Computed values

Crystal & Symmetry & System & Theory & Remark & Formation energy E_f [eV] \\
\hline
Y5Ru2Au & #69 & Y_Ru× center (site 2 of 2), vs. pure elements, 32 atoms/cell & HSE & doubtful: it includes the strain energy of another functional's geometry & 2.93 \\
ordered Sr0.2Ca0.8S & #12 & Li_i× center, vs. pure elements, 30 atoms/cell & GGA-PBEsol & - & 0.81 \\
CdHg3SeTe3 & Amm2 & neutral Se interstitial, 32-atom cell, from the pure elements & LDA & doubtful: it includes the strain energy of another functional's geometry & 1.44 \\
BaBe2N2 & I4/mcm & neutral N interstitial, 30-atom cell, from the pure elements & GGA-PBEsol & - & 1.59 \\
InGa7Sb8 & Pmm2 & neutral Sb vacancy (site 6 of 6), 32-atom cell, from the pure elements & optB88-vdW & doubtful: it includes the strain energy of another functional's geometry & 2.17 \\
SnSi7C2Ge6 & Imm2 & neutral Sn-on-Si antisite (next to 4 Ge), 32-atom cell, from the pure elements & HSE & doubtful: it includes the strain energy of another functional's geometry & 1.37 \\
Hg2Zn3Se5 & Cm & neutral Se-on-Hg antisite (site 2 of 2), 30-atom cell, from the pure elements & r2SCAN+rVV10 & - & 1.43 \\
KBiSe2 & R3m & neutral Se vacancy (site 2 of 2), 28-atom cell, from the pure elements & r²SCAN & - & 2.41 \\
In3Ga2PAs4 & Cm & neutral Ga-on-As antisite (site 2 of 4), 30-atom cell, from the pure elements & LDA & doubtful: it includes the strain energy of another functional's geometry & 1.72 \\
InGa5Al2Sb8 & P1 & neutral Sb vacancy (site 1 of 8), 32-atom cell, from the pure elements & GGA-PBEsol & - & 2.60 \\
FGT & #194 & V_Fe× center (11-fold site), vs. pure elements, 36 atoms/cell & PET-OMat-S (machine-learned potential) & doubtful: it includes the strain energy of another functional's geometry & 0.65 \\
IrAgCu6 & #123 & V_Cu× center (next to 4 Ag and 8 Cu), vs. pure elements, 32 atoms/cell & HSE & doubtful: it includes the strain energy of another functional's geometry & 0.76 \\